Calculated properties

With HSE, we obtain for CsF6LiZr(11-20) surface (P312) (film 5.5 angstroms in thickness) a calculated minimum direct energy gap of 8.886 eV. Calculations on the (100) surface of In3GaAl2N6 (C2) (9.9 Å film) with PET-OMat-S+D3(BJ) (machine-learned potential) yield a surface energy γ of 2.04 J/m2. With r²SCAN, we obtain for a neutral missing O atom (4-fold site) in BaO6Ti4 (P4/mmm) (33 atoms/cell) an average outward relaxation of the first-neighbor shell around the defect of 0.005 angstrom and a maximum host-atom displacement Δr_max of 0.037 angstrom. With HSE, we obtain for the (010) surface of Ga3AlN2As2 (Cm) (8.9 Å film) a calculated electronic band gap of 0.89 eV. With rVV10, we obtain for F3In2(110) surface (C2/m) (film 8.2 angstroms in thickness) an E_vac − E_CBM of 3.83 eV. With r2SCAN+D3(BJ), we obtain for a 2D form of S4SnTe (Pmn21) (4-layer slab) an E_vac − E_CBM of 5.12 eV. With HSE, we obtain for a substitutional Si impurity at the Al site in Al2N3Sc (I-4m2) (1/10 substitution) a calculated largest energy gap near the Fermi level of 3.423 eV and a calculated energy gap between occupied and unoccupied states of 0.000 eV. With GGA-PBEsol, we obtain for Ag7Pd2(0001) surface (P-31m) (film 20.8 angstroms in thickness) a surface energy γ of 1.04 J/m2.